DFT results

At the r²SCAN level, BaCa₂MgO₈Si₂ [No. 147] shows a static dielectric constant of 12.6.
According to r²SCAN, BaSn3O4 [P-62c] has a vibrational free energy (50 K) of 46 meV/atom, a vibrational free energy (100 K) of 42 meV/atom, a vibrational free energy (200 K) of 26 meV/atom, a vibrational free energy (298 K) of 0.0 meV/atom, a vibrational free energy (600 K) of -119 meV/atom and a vibrational free energy (1000 K) of -333 meV/atom.
At the r2SCAN+U and HSE06 level, ClCoO₃Sr₂ [No. 11] shows a highest polar longitudinal frequency of 666 cm-1.
According to r2SCAN + spin-orbit coupling, copper indium sulfide [No. 160] (remark: The undoped crystal's own electrons and holes change the coefficient by 10 μV/K or more up to 10²⁰ per cm³ at 300 K, up to 10²⁰ at 600 K and up to 10²¹ at 900 K, and the second set's often at heavier doping and lower temperature too. Those values, of which some even have their sign reversed, hang on the overlap, and on giving electrons and holes the same relaxation time. r2SCAN can close a real gap. HSE06 gives these bands a gap of 0.02 eV) has a undoped conductivity over relaxation time (a, 300 K) of 7.4 ×10¹⁸ per Ω m s, a undoped conductivity over relaxation time (a, 600 K) of 13 ×10¹⁸ per Ω m s, a undoped conductivity over relaxation time (a, 900 K) of 19 ×10¹⁸ per Ω m s, a undoped conductivity over relaxation time (c, 300 K) of 3.7 ×10¹⁸ per Ω m s, a undoped conductivity over relaxation time (c, 600 K) of 7.4 ×10¹⁸ per Ω m s and a undoped conductivity over relaxation time (c, 900 K) of 11 ×10¹⁸ per Ω m s.
According to r²SCAN, cubic thorium dioxide has a rms displacement along one axis at 298 K (Th) of 0.054 Å and a rms displacement along one axis at 298 K (O) of 0.074 Å.
According to HSE06 + spin-orbit coupling, hole-type charge carriers in beta-lithium aluminide [No. 227] has a Seebeck coefficient at 900 K (doping 1e+18 per cm³) of -22 μV/K, a Seebeck coefficient at 900 K (doping 1e+19 per cm³) of -21 μV/K, a Seebeck coefficient at 900 K (doping 1e+20 per cm³) of -15 μV/K and a Seebeck coefficient at 900 K (doping 1e+21 per cm³) of 35 μV/K.
At the r2SCAN+rVV10 level, LuSBr [Pmmn] (at 300 K) shows a lattice thermal conductivity of 4.5 W/(m K), an isotopically pure lattice thermal conductivity of 4.6 W/(m K), a lattice thermal conductivity in 100 nm grains of 3.1 W/(m K), a lattice thermal diffusivity of 3.2 mm²/s, an isochoric heat capacity of 1.42 MJ/(m³ K) and a heat capacity weighted anharmonic linewidth percent of frequency of 1.3.
According to r²SCAN, Be3(AsO4)2·2H2O [C2/c] has an electron Frohlich coupling of 2.27, an electron polaron binding of 183 meV, an electron polaron mass of 0.86 m_e, a hole Frohlich coupling of 5.59 and a mean longitudinal polar phonon of 78 meV.